Calculated properties

When PdAlF₇ (C222₁, no. 20) is calculated with r²SCAN, the enthalpy of formation is -2.41 eV/atom.
When Si4O5(BO3)2 (P1) is calculated with r2SCAN+rVV10, the enthalpy of formation is -2.87 eV/atom.
We ran HSE06 on Zn4PS2Cl (I-42m) and found that its enthalpy of formation is -0.80 eV/atom.
When MgHf₂N₃ (C2/m, no. 12) is calculated with r²SCAN, the enthalpy of formation is -1.75 eV/atom.
We ran r2SCAN+U on vanadium dioxide(B) and found that its enthalpy of formation is -2.46 eV/atom. Experiment gives VO2 (monoclinic, P21/c) a formation enthalpy of -718 kJ/mol, or -2.48 eV/atom (298 K).
When RaAc₉Sb₆Te₃Se (P4/mmm, no. 123) is calculated with r2SCAN+rVV10, the enthalpy of formation is -1.68 eV/atom.
When Mg₂Be₆Te₃Se₅ (P1, no. 1) is calculated with r2SCAN+rVV10, the enthalpy of formation is -0.82 eV/atom.
When monocalcium aluminate (CaAl₂O₄) (Cmcm, no. 63) is calculated with r²SCAN, the enthalpy of formation is -3.25 eV/atom. Experimentally, CaAl2O4 (orthorhombic) has a formation enthalpy of -2326 kJ/mol.
We ran r²SCAN on Sm₂TiO₅ (Pnma, no. 62) and found that its enthalpy of formation is -3.69 eV/atom.
When HfTa2B2C2 (P63/mmc) is calculated with r²SCAN, the enthalpy of formation is -0.87 eV/atom.
When V₃Si₅As (C2, no. 5) is calculated with r2SCAN+rVV10, the enthalpy of formation is -0.42 eV/atom.
We ran r²SCAN on Sn₅O₆ (P2₁, no. 4) and found that its enthalpy of formation is -1.50 eV/atom.
When LiNi₅Sn₃ (P6₃/mcm, no. 193) is calculated with r²SCAN, the enthalpy of formation is -0.14 eV/atom.
When BaPdS₂ (Cmcm, no. 63) is calculated with r²SCAN, the enthalpy of formation is -1.45 eV/atom.
When ScGaAl₂O₆ (Pna2₁, no. 33) is calculated with r²SCAN, the enthalpy of formation is -3.11 eV/atom.
We ran r²SCAN on Pd₅Pb (P6/mmm, no. 191) and found that its enthalpy of formation is 0.00 eV/atom.
When AlSiP (R3m) is calculated with r²SCAN, the enthalpy of formation is -0.44 eV/atom.
We ran rev-vdW-DF2 on GeAs2Te4 (R3m) and found that its enthalpy of formation is -0.04 eV/atom.
We ran r²SCAN on Sr₂Bi (I4̄2d, no. 122) and found that its enthalpy of formation is -0.89 eV/atom.
We ran r²SCAN on Ba3Pt2TiO9 (P63/mmc) and found that its enthalpy of formation is -2.30 eV/atom.
When Li₁₅CuAl₁₆O₃₂ (R3̄m, no. 166) is calculated with HSE06, the enthalpy of formation is -2.77 eV/atom.
When MgIn₁₄TcO₂₄ (P1, no. 1) is calculated with r²SCAN, the enthalpy of formation is -1.88 eV/atom.
When LiN₃O₄·2H₂O (C2/c, no. 15) is calculated with r2SCAN+rVV10, the enthalpy of formation is -0.73 eV/atom.
When Pt₂SnSb (Pmmn, no. 59) is calculated with r²SCAN, the enthalpy of formation is -0.52 eV/atom.